When trigonal Co3Ni2Cu [#164] is calculated with rSCAN, the net magnetization is 1.14 Bohr magnetons per atom.